Computed values

When RbCu2SnF8 (P-1) is calculated with r2SCAN+U, the DOS(E_F) is 0.28 per eV per atom.

We ran r2SCAN+rVV10 on Rb6NbP4 (P63mc) and found that its DOS(E_F) is 1.00 per eV per atom.

We ran r2SCAN meta-GGA on Ca2Cu6Ge5 (I4/mmm) and found that its DOS(E_F) is 0.32 per eV per atom.

We ran r2SCAN meta-GGA on Ca2Si (P63/mmc) and found that its DOS(E_F) is 0.064 per eV per atom.

When Cs5NpSe6 (C2/m) is calculated with r2SCAN+rVV10, the DOS(E_F) is 0.79 per eV per atom.

We ran r2SCAN meta-GGA on Ca2LaMg9 (R-3m) and found that its DOS(E_F) is 0.65 per eV per atom.

We ran r2SCAN meta-GGA on Chevrel-phase NaMo6Se8 and found that its DOS(E_F) is 0.58 per eV per atom.

When MgAu2In2 (Pmmn) is calculated with r2SCAN meta-GGA, the DOS(E_F) is 0.27 per eV per atom.

We ran r2SCAN+rVV10 on Cs2CrSe3 (Cmcm) and found that its DOS(E_F) is 0.41 per eV per atom.

We ran r2SCAN meta-GGA on Sr2MgCu3Ge4 (P-4m2) and found that its DOS(E_F) is 0.39 per eV per atom.

When Ba2ScPd4Sb3 (P-4m2) is calculated with r2SCAN meta-GGA, the DOS(E_F) is 0.48 per eV per atom.

We ran r2SCAN meta-GGA on Ti4Sb2N (I4/mmm) and found that its DOS(E_F) is 0.66 per eV per atom.

We ran r2SCAN meta-GGA on YZrGa3 (Cmcm) and found that its DOS(E_F) is 0.39 per eV per atom.

We ran r2SCAN meta-GGA on Ni2Cu (Immm) and found that its DOS(E_F) is 1.15 per eV per atom.

When YbBi2 (Cmcm) is calculated with r2SCAN+rVV10, the DOS(E_F) is 0.53 per eV per atom.

We ran r2SCAN meta-GGA on YCo2Ga5 (Immm) and found that its DOS(E_F) is 0.48 per eV per atom.

We ran r2SCAN meta-GGA on In3GaSn (P21/m) and found that its DOS(E_F) is 0.38 per eV per atom.

We ran r2SCAN meta-GGA on BaPd2Ge (Pmmn) and found that its DOS(E_F) is 0.38 per eV per atom.

When Fe4Co3 (R-3m) is calculated with r2SCAN meta-GGA, the DOS(E_F) is 0.39 per eV per atom.

We ran r2SCAN meta-GGA on La2RhGa5 (Cmcm) and found that its DOS(E_F) is 0.33 per eV per atom.

We ran r2SCAN meta-GGA on HfCuGa (P-6m2) and found that its DOS(E_F) is 0.20 per eV per atom.

We ran r2SCAN meta-GGA on NbMnB2 (Pnma) and found that its DOS(E_F) is 0.35 per eV per atom.

When CaSc3Au4 (R-3m) is calculated with r2SCAN meta-GGA, the DOS(E_F) is 0.53 per eV per atom.

We ran r2SCAN meta-GGA on Zr3RhPt2In2Al (Amm2) and found that its DOS(E_F) is 0.38 per eV per atom.